crystal, case, functional, remark, result
gaseous AsHPh, name: hydrido(phenyl)arsenic, binary-encounter-Bethe (BEB) theory on G0W0 levels//ωB97X-D3(BJ), not checked against measurements, electron energy at the peak of the ionisation cross section 66 eV
clean Ru(0001) surface, "band of the C-H stretch of CH3 bonded to N (the lower in wavenumber of 2 such; 2 modes per cell) at the reacting site before the step NMe2* → NMe* + CH3* (earlier: NMe2 is adsorbed alone), slab model with a cell area of 1.0 nm²", rev-vdW-DF2, such values missed their lab check in r2SCAN+rVV10, intensity-weighted mean harmonic frequency 2708 cm^-1